{"compound": "CrZnAl2", "space_group": "P4/mmm, tetragonal", "method": "DFT (r2SCAN)", "unscreened plasma energy of free electrons [eV]": 5.99, "least unscreened plasma energy over polarisations [eV]": 5.79, "lowest plasmon [eV]": 16.05, "sunlight absorbed by an opaque piece [%]": 41, "daylight through a 10 nm film [%]": 21, "width of hyperbolic range [eV]": 0.00}
{"compound": "EuLu2F8", "space_group": "C2/m, monoclinic", "method": "DFT (r2SCAN)", "electrons per atom (filled shells, Lu 4f)": 14, "band centre from the valence band top (filled shells, Lu 4f) [eV]": -6.18, "electrons per atom (filled shells, F 2p)": 5.6, "band centre from the valence band top (filled shells, F 2p) [eV]": -7.91}
{"compound": "GdAlO3", "space_group": "R-3c", "method": "DFT (r2SCAN)", "quadrupole coupling size (Al) [MHz]": 0.996, "highest NQR line (Al) [MHz]": 0.299, "field gradient Vzz (O) [×10²¹ V/m²]": 2.11, "field gradient's asymmetry (O)": 0.76, "quadrupole coupling size (O) [MHz]": 1.31, "highest NQR line (O) [MHz]": 0.360}
{"compound": "ScMg2Cu3", "space_group": "P4/mmm, tetragonal", "method": "DFT (r2SCAN)", "field gradient Vzz (Sc) [×10²¹ V/m²]": -0.43, "field gradient's asymmetry (Sc)": 0.00, "quadrupole coupling size (Sc) [MHz]": 2.28, "highest NQR line (Sc) [MHz]": 0.489, "field gradient Vzz (Mg) [×10²¹ V/m²]": -0.19, "field gradient's asymmetry (Mg)": 0.00}
{"compound": "V2WRu", "space_group": "P4/mmm", "method": "DFT (r2SCAN)", "nearest neighbours (V–Ru) [Å]": 2.62, "nearest neighbours (V–W) [Å]": 2.62}
{"compound": "Ni9Rh2Cu", "space_group": "P4/mmm, tetragonal", "method": "DFT (r2SCAN)", "states at the Fermi level per eV per atom of its element (Ni 3d)": 0.91, "states at the Fermi level per eV per atom of its element (Rh 4d)": 0.92, "states at the Fermi level per eV per atom of its element (Cu 3d)": 0.19}
{"compound": "TiRu4Ga3", "space_group": "I4/mmm, tetragonal", "method": "DFT (r2SCAN)", "states at the Fermi level per eV per atom of its element (Ti 3d)": 0.23, "states at the Fermi level per eV per atom of its element (Ru 4d)": 1.34, "states at the Fermi level per eV per atom of its element (Ga 4s)": 0.031, "states at the Fermi level per eV per atom of its element (Ga 4p)": 0.15}
{"compound": "RbNiIrCl6", "space_group": "P312, trigonal", "method": "r2SCAN+U+rVV10", "nearest neighbours (Ir–Cl) [Å]": 2.35, "nearest neighbours (Ni–Cl) [Å]": 2.41, "nearest neighbours (Rb–Cl) [Å]": 3.23}
{"compound": "NaSbH2Cl8", "space_group": "C2/m, monoclinic", "method": "r2SCAN+rVV10", "distance to the next valence band [eV]": 0.04}
{"compound": "HfZrIr2Sb2", "space_group": "Pm, monoclinic", "method": "DFT (r2SCAN)", "shear modulus [GPa]": 77.5, "Young's modulus [GPa]": 201, "Poisson ratio": 0.30, "density [g/cm³]": 11.8, "hydrostatic bulk modulus [GPa]": 166, "universal anisotropy index": 0.02}
{"compound": "NaCoS2", "space_group": "P-3m1", "method": "r2SCAN + SOC", "valence spin splitting [meV]": 0.00, "valence spin splitting coefficient α [eV Å]": 0.00, "conduction spin splitting [meV]": 0.00, "conduction spin splitting coefficient α [eV Å]": 0.00}
{"compound": "Na2NiHfO4", "space_group": "P2/m, monoclinic", "method": "r2SCAN+U", "distance to the next valence band of its spin [eV]": 0.43}
{"compound": "LaNbN2", "space_group": "Pnma, orthorhombic", "method": "DFT (r2SCAN)", "shear modulus [GPa]": 109, "Young's modulus [GPa]": 277, "Poisson ratio": 0.26, "density [g/cm³]": 7.64, "hydrostatic bulk modulus [GPa]": 193, "universal anisotropy index": 0.14}
{"compound": "C8H10Cu2F4N4O2", "space_group": "P21/c", "method": "r2SCAN+rVV10", "quadrupole coupling size (O) [MHz]": 6.51, "highest NQR line (O) [MHz]": 1.81}
{"compound": "SrAu2(SO4)4", "space_group": "Fddd, orthorhombic", "method": "DFT (r2SCAN)", "gap slope with pressure [meV/GPa]": 20.4, "theoretical gap slope with log volume [eV]": -0.64, "theoretical least direct gap slope with log volume [eV]": -0.61, "hydrostatic bulk modulus [GPa]": 31.6}
{"compound": "Nb9Te8", "space_group": "P1, triclinic", "method": "DFT (r2SCAN)", "remark": "metallic, and in good metals electrons carry most of the heat", "bulk over shear modulus": 1.60, "longitudinal sound speed [km/s]": 3.49, "transverse sound speed [km/s]": 2.04, "mean sound speed [km/s]": 2.26, "Debye temperature [K]": 232, "minimum lattice thermal conductivity [W/(m K)]": 0.50}
{"compound": "C13H13F2IN2", "space_group": "P-1, triclinic", "method": "r2SCAN+rVV10", "mean Bader basin volume (C) [Å³]": 10.1, "mean Bader basin volume (H) [Å³]": 6.3, "mean Bader basin volume (N) [Å³]": 12.8, "mean Bader basin volume (I) [Å³]": 41.5, "mean Bader basin volume (F) [Å³]": 16.2}
{"compound": "TbIr2Si2", "space_group": "P4/nmm", "method": "DFT (r2SCAN)", "unscreened plasma energy of free electrons [eV]": 4.18, "least unscreened plasma energy over polarisations [eV]": 2.38, "lowest plasmon [eV]": 20.02, "plasmonic quality −ε1/ε2 at 633 nm": 0.07, "sunlight absorbed by an opaque piece [%]": 45, "daylight through a 10 nm film [%]": 30}
{"compound": "CmH2Br", "space_group": "R-3m, rhombohedral", "method": "r2SCAN+rVV10 shifted to the HSE06 gap", "refractive index at long wavelengths": 2.25, "electronic permittivity": 5.08, "refractive index at 589 nm": 2.35, "birefringence at long wavelengths": 0.106, "birefringence at 589 nm": 0.139, "Abbe number": 16}
{"compound": "La6P2NS3", "space_group": "C2/m, monoclinic", "method": "r2SCAN+rVV10", "interband ε2 (3 eV)": 5.0, "interband ε2 (5 eV)": 7.0}
{"compound": "C7H16ClNO4", "space_group": "P2_1, monoclinic", "method": "r2SCAN+rVV10", "elastic constant (C46) [GPa]": -0.2}
{"compound": "PbCdI4", "space_group": "C2/m, monoclinic", "method": "r2SCAN shifted to the HSE06 gap + SOC", "refractive index at long wavelengths": 2.41, "electronic permittivity": 5.82, "refractive index at 589 nm": 2.64, "birefringence at long wavelengths": 0.107, "birefringence at 589 nm": 0.152, "onset of direct absorption at 1 per μm [eV]": 2.73}
{"compound": "VNi4Pd2", "space_group": "P1, triclinic", "method": "DFT (r2SCAN)", "states at the Fermi level per eV per atom of its element (V 3d)": 1.15, "states at the Fermi level per eV per atom of its element (Ni 3d)": 1.04, "states at the Fermi level per eV per atom of its element (Pd 4d)": 0.49}
{"compound": "Cu6Au5Si", "space_group": "Immm, orthorhombic", "method": "DFT (r2SCAN)", "unscreened plasma energy of free electrons [eV]": 6.12, "least unscreened plasma energy over polarisations [eV]": 5.28, "plasmonic quality −ε1/ε2 at 633 nm": 1.4, "sunlight absorbed by an opaque piece [%]": 25, "daylight through a 10 nm film [%]": 37, "width of hyperbolic range [eV]": 0.00}
{"compound": "CaLa3Pt8", "space_group": "R3m", "method": "DFT (r2SCAN)", "mean Bader basin volume (Ca) [Å³]": 12.7, "mean Bader basin volume (La) [Å³]": 19.7, "mean Bader basin volume (Pt) [Å³]": 20.5}
{"compound": "Rb3Ag4Cl9", "space_group": "R-3m, rhombohedral", "method": "r2SCAN+rVV10", "formation energy [eV/atom]": -1.28}
{"compound": "Sc2MgRh4In", "space_group": "R-3m, rhombohedral", "method": "DFT (r2SCAN)", "colour CIELAB (L*)": 75, "colour CIELAB (a*)": 0.00, "colour CIELAB (b*)": 5, "colour CIELAB (C*)": 5}
{"compound": "SrZrP2", "space_group": "R3m", "method": "DFT (r2SCAN)", "reflectance (450 nm) [%]": 27, "reflectance (550 nm) [%]": 30, "reflectance (633 nm) [%]": 44, "reflectance (650 nm) [%]": 46}
{"compound": "C14H11ClN2OS", "space_group": "P-1, triclinic", "method": "r2SCAN+rVV10", "quadrupole coupling size (S) [MHz]": 33.0, "highest NQR line (S) [MHz]": 18.9, "field gradient Vzz (Cl) [×10²¹ V/m²]": 34.3, "field gradient's asymmetry (Cl)": 0.09, "quadrupole coupling size (Cl) [MHz]": 67.7, "highest NQR line (Cl) [MHz]": 33.9}
{"compound": "SrMg2CrN4", "space_group": "Pmn2_1, orthorhombic", "method": "r2SCAN shifted to the HSE06 gap", "refractive index at 589 nm (along a)": 2.62, "refractive index at 589 nm (along b)": 2.60, "refractive index at 589 nm (along c)": 2.60}
{"compound": "Nb2NiS5", "space_group": "C2/m, monoclinic", "method": "DFT (r2SCAN)", "nearest neighbours (Ni–S) [Å]": 2.19, "nearest neighbours (Nb–S) [Å]": 2.45}
{"compound": "ZnAl2Se2S2", "space_group": "C2, monoclinic", "method": "DFT (r2SCAN)", "bulk modulus [GPa]": 48}